Crystal  Case  Method  Remark  Result
amorphous In-Ga-Zn oxide (In:Ga:Zn = 3:2:1)  O atom (bonded to 3 In and 1 Zn; 3.38 Å from the defect) at an O vacancy (charge 0; the missing O was bonded to 1 In, 1 Ga and 2 Zn; nearest metals In at 1.7 Å, Zn at 1.9 Å, Zn at 2.2 Å, Ga at 2.6 Å and In at 3.6 Å)  r2SCAN  such values missed their lab check; a learned potential made the glass; includes a lasting rearrangement of the glass  ¹⁷O quadrupolar coupling constant C_Q -2.72 MHz; asymmetry parameter η of the electric field gradient tensor 0.73
amorphous oxide of In and Ga in the atomic ratio 2:1  O atom (bonded to 4 Ga; 3.72 Å from the defect) at interstitial H (charge +1; as a hydroxyl; nearest metals Ga at 2.4 Å, Ga at 2.4 Å, Ga at 2.4 Å, In at 2.8 Å and In at 2.9 Å)  LAK on r2SCAN geometries  such values missed their lab check; a learned potential made the glass  ¹⁷O quadrupolar coupling constant C_Q 1.54 MHz
amorphous indium gallium zinc oxide with an atomic ratio of In:Ga:Zn = 4:1:1  O atom (of a hydroxyl; neighbours In at 2.20 Å (which has 6 O), In at 2.21 Å (6 O), In at 2.38 Å (5 O); H at 0.967 Å; 0.97 Å from the defect) at interstitial H (charge +1; as a hydroxyl; nearest metals In at 2.6 Å, In at 2.7 Å, In at 2.7 Å, In at 3.0 Å and In at 3.1 Å)  HSE06 on r2SCAN geometries  such values missed their lab check; a learned potential made the glass  ¹⁷O quadrupolar coupling constant C_Q -6.43 MHz; asymmetry parameter η of the electric field gradient tensor 0.58
amorphous indium gallium zinc oxide with an atomic ratio of In:Ga:Zn = 2:1:2  O atom (bonded to 3 In and 1 Zn at 2.02 to 2.31 Å), pristine, quenched model 6  HSE06 on r2SCAN geometries  such values missed their lab check; a learned potential made the glass  ¹⁷O quadrupolar coupling constant C_Q -2.61 MHz
amorphous indium gallium zinc oxide with an atomic ratio of In:Ga:Zn = 1:3:6  O atom (of a hydroxyl; neighbours Zn at 1.96 Å (which has 4 O), In at 2.03 Å (4 O); H at 0.993 Å; 0.99 Å from the defect) at interstitial H (charge +1; as a hydroxyl; nearest metals Zn at 2.5 Å, Ga at 2.7 Å, In at 2.8 Å, Zn at 3.0 Å and Zn at 3.1 Å)  r2SCAN  such values missed their lab check; a learned potential made the glass  ¹⁷O quadrupolar coupling constant C_Q 6.93 MHz; asymmetry parameter η of the electric field gradient tensor 0.71
amorphous oxide of In and Zn in the atomic ratio 2:1  O atom (bonded to 3 In and 1 Zn; 3.55 Å from the defect) at an O vacancy (charge +2; the missing O was bonded to 2 In and 1 Zn; nearest metals In at 2.4 Å, Zn at 2.6 Å, In at 2.8 Å, In at 3.0 Å and In at 3.1 Å)  HSE06 on r2SCAN geometries  such values missed their lab check; a learned potential made the glass; the sign means little, as η is near 1  ¹⁷O quadrupolar coupling constant C_Q -3.49 MHz
a-InGaZnO4 (cooling rate 3 K/ps)  O atom (bonded to 1 In and 3 Zn; 3.89 Å from the defect) at an O vacancy holding two H (charge +2; as one H on metal and a hydroxyl; the missing O was bonded to 2 In and 2 Zn; nearest metals In at 2.1 Å, In at 2.1 Å, Zn at 2.2 Å, Zn at 2.5 Å and Ga at 3.4 Å)  LAK on r2SCAN geometries  such values missed their lab check; a learned potential made the glass  ¹⁷O quadrupolar coupling constant C_Q -2.78 MHz
amorphous In-Ga-Zn oxide (In:Ga:Zn = 2:3:1)  O atom (bonded to 2 In and 1 Ga; 3.00 Å from the defect) at an O vacancy holding two H (charge 0; as two H on metals; the missing O was bonded to 2 In and 2 Ga; nearest metals Ga at 2.2 Å, In at 2.3 Å, In at 2.4 Å, Ga at 2.5 Å and In at 3.4 Å)  HSE06 on r2SCAN geometries  such values missed their lab check; a learned potential made the glass  ¹⁷O quadrupolar coupling constant C_Q 6.62 MHz
amorphous oxide of In and Zn in the atomic ratio 1:1  O atom (bonded to 2 In and 1 Zn; 3.85 Å from the defect) at an O vacancy (charge +2; the missing O was bonded to 1 In and 2 Zn; nearest metals Zn at 2.0 Å, Zn at 2.1 Å, In at 2.2 Å, Zn at 3.4 Å and Zn at 3.6 Å)  HSE06 on r2SCAN geometries  such values missed their lab check; a learned potential made the glass  ¹⁷O quadrupolar coupling constant C_Q 3.40 MHz
amorphous In-Zn oxide (In:Zn = 1:5)  O atom (bonded to 4 Zn; 3.14 Å from the defect) at an O vacancy (charge +2; the missing O was bonded to 2 In and 2 Zn; nearest metals In at 2.4 Å, In at 2.5 Å, Zn at 2.6 Å, Zn at 2.6 Å and Zn at 3.4 Å)  HSE06 on r2SCAN geometries  such values missed their lab check; a learned potential made the glass  ¹⁷O quadrupolar coupling constant C_Q -2.38 MHz
amorphous In-Ga-Zn oxide (In:Ga:Zn = 1:4:1)  O atom (bonded to 2 Ga and 1 Zn; 3.32 Å from the defect) at an O vacancy (charge +2; the missing O was bonded to 1 In, 1 Ga and 1 Zn; nearest metals Ga at 2.4 Å, Zn at 2.6 Å, In at 2.6 Å, Ga at 2.8 Å and Ga at 2.9 Å)  r2SCAN  such values missed their lab check; a learned potential made the glass; the sign means little, as η is near 1  ¹⁷O quadrupolar coupling constant C_Q -5.48 MHz; asymmetry parameter η of the electric field gradient tensor 0.91
amorphous oxide of In and Zn in the atomic ratio 1:3  O atom (bonded to 3 In; to 3 In and 1 Zn without the defect; 3.95 Å from the defect) at interstitial H (charge -1; as a hydroxyl; nearest metals Zn at 2.3 Å, Zn at 2.4 Å, Zn at 2.4 Å, In at 2.7 Å and Zn at 2.8 Å)  HSE06 on r2SCAN geometries  such values missed their lab check; a learned potential made the glass; it may ionize in a larger cell; metals trap two of the electrons, and in HSE06 such forms are almost never as stable as charge +1; includes a lasting rearrangement of the glass  ¹⁷O quadrupolar coupling constant C_Q -3.05 MHz
amorphous Ga-Zn oxide (Ga:Zn = 5:1)  O atom (bonded to 4 Ga; 3.60 Å from the defect) at two interstitial H from a split H2 (charge 0; as one H on metal and a hydroxyl; the metals nearest to either H are Ga at 1.6 Å, Ga at 2.4 Å, Ga at 2.5 Å, Zn at 2.8 Å and Ga at 3.0 Å)  r2SCAN  such values missed their lab check; a learned potential made the glass  ¹⁷O quadrupolar coupling constant C_Q 3.40 MHz; asymmetry parameter η of the electric field gradient tensor 0.58
amorphous In-Ga oxide (In:Ga = 1:5)  O atom (bonded to 1 In and 2 Ga; 2.80 Å from the defect) at an O vacancy holding one H (charge -1; as H on metal; the missing O was bonded to 1 In and 2 Ga; nearest metals Ga at 1.7 Å, In at 1.8 Å, Ga at 2.2 Å, Ga at 3.2 Å and Ga at 3.3 Å)  r2SCAN  such values missed their lab check; a learned potential made the glass; metals trap two of the electrons, and in HSE06 such forms are almost never as stable as charge +1  ¹⁷O quadrupolar coupling constant C_Q 5.10 MHz; asymmetry parameter η of the electric field gradient tensor 0.45
amorphous oxide of In and Ga in the atomic ratio 1:2  O atom (bonded to 2 In and 1 Ga; 2.76 Å from the defect) at an O vacancy (charge 0; the missing O was bonded to 1 In and 2 Ga; nearest metals Ga at 1.7 Å, In at 1.8 Å, Ga at 2.4 Å, Ga at 3.4 Å and Ga at 3.4 Å)  HSE06 on r2SCAN geometries  such values missed their lab check; a learned potential made the glass; it may ionize in a larger cell  ¹⁷O quadrupolar coupling constant C_Q 4.76 MHz
amorphous indium gallium zinc oxide with an atomic ratio of In:Ga:Zn = 3:1:1  O atom (bonded to 3 In and 1 Ga; 3.99 Å from the defect) at interstitial H (charge +1; as a hydroxyl; nearest metals In at 2.5 Å, Ga at 2.6 Å, Zn at 2.6 Å, In at 2.6 Å and In at 2.7 Å)  HSE06 on r2SCAN geometries  such values missed their lab check; a learned potential made the glass  ¹⁷O quadrupolar coupling constant C_Q 1.55 MHz
amorphous oxide of Ga and Zn in the atomic ratio 2:1  O atom (bonded to 3 Ga; 3.14 Å from the defect) at an O vacancy (charge 0; the missing O was bonded to 2 Ga and 1 Zn; nearest metals Zn at 1.3 Å, Ga at 1.6 Å, Ga at 2.8 Å, Ga at 3.2 Å and Ga at 3.5 Å)  LAK on r2SCAN geometries  such values missed their lab check; a learned potential made the glass; includes a lasting rearrangement of the glass  ¹⁷O quadrupolar coupling constant C_Q 5.30 MHz
amorphous Ga-Zn oxide (Ga:Zn = 1:2)  O atom (bonded to 1 Ga and 3 Zn; 3.32 Å from the defect) at an O vacancy (charge +2; the missing O was bonded to 4 Zn; nearest metals Zn at 2.4 Å, Zn at 2.5 Å, Zn at 2.7 Å, Zn at 2.8 Å and Zn at 3.2 Å)  r2SCAN  such values missed their lab check; a learned potential made the glass  ¹⁷O quadrupolar coupling constant C_Q 2.12 MHz; asymmetry parameter η of the electric field gradient tensor 0.73
amorphous indium gallium zinc oxide with an atomic ratio of In:Ga:Zn = 1:3:2  O atom (bonded to 1 In and 2 Ga; 2.55 Å from the defect) at an O vacancy with one H 2.1 Å away (charge -1; as H on metal; the missing O was bonded to 1 In, 1 Ga and 1 Zn; the metals nearest to the vacant site are Zn at 1.5 Å, Ga at 1.6 Å, In at 2.4 Å, Ga at 3.1 Å and Zn at 3.3 Å)  HSE06 on r2SCAN geometries  such values missed their lab check; a learned potential made the glass; the structure isn't a minimum in HSE06; metals trap two of the electrons, and in HSE06 such forms are almost never as stable as charge +1  ¹⁷O quadrupolar coupling constant C_Q 5.57 MHz
amorphous In-Ga oxide (In:Ga = 1:1)  O atom (bonded to 3 In and 1 Ga; 2.85 Å from the defect) at an O vacancy holding two H (charge 0; as two H on metals; the missing O was bonded to 3 Ga; nearest metals Ga at 1.6 Å, Ga at 2.1 Å, Ga at 2.4 Å, In at 3.3 Å and Ga at 3.4 Å)  r2SCAN  such values missed their lab check; a learned potential made the glass; includes a lasting rearrangement of the glass  ¹⁷O quadrupolar coupling constant C_Q 2.83 MHz; asymmetry parameter η of the electric field gradient tensor 0.72
amorphous oxide of In and Zn in the atomic ratio 5:1  O atom (bonded to 4 In; 3.99 Å from the defect) at an O vacancy holding one H (charge -1; as H on metal; the missing O was bonded to 3 In; nearest metals In at 1.9 Å, In at 2.0 Å, In at 3.4 Å, In at 3.5 Å and Zn at 3.5 Å)  LAK on r2SCAN geometries  such values missed their lab check; a learned potential made the glass; it may ionize in a larger cell; metals trap two of the electrons, and in HSE06 such forms are almost never as stable as charge +1  ¹⁷O quadrupolar coupling constant C_Q 0.78 MHz
amorphous oxide of In and Ga in the atomic ratio 3:1  O atom (bonded to 2 In and 2 Ga; 3.25 Å from the defect) at an O vacancy holding two H (charge +2; as one H on metal and a hydroxyl; the missing O was bonded to 3 In and 1 Ga; nearest metals In at 2.1 Å, Ga at 2.2 Å, In at 2.2 Å, In at 2.5 Å and In at 3.4 Å)  r2SCAN  such values missed their lab check; a learned potential made the glass  ¹⁷O quadrupolar coupling constant C_Q 0.93 MHz; asymmetry parameter η of the electric field gradient tensor 0.72
amorphous oxide of Ga and Zn in the atomic ratio 1:1  O atom (bonded to 2 Ga and 1 Zn at 1.85 to 1.96 Å), pristine, quenched model 4  HSE06 on r2SCAN geometries  such values missed their lab check; a learned potential made the glass  ¹⁷O quadrupolar coupling constant C_Q 6.01 MHz
amorphous oxide of Ga and Zn in the atomic ratio 1:5  O atom (bonded to 1 Ga and 3 Zn; to 1 Ga and 2 Zn without the defect; 2.89 Å from the defect) at an O vacancy holding one H (charge +1; as H on metal; the missing O was bonded to 4 Zn; nearest metals Zn at 1.6 Å, Zn at 2.0 Å, Zn at 2.1 Å, Zn at 2.9 Å and Zn at 3.5 Å)  r2SCAN  such values missed their lab check; a learned potential made the glass  ¹⁷O quadrupolar coupling constant C_Q 3.71 MHz; asymmetry parameter η of the electric field gradient tensor 0.60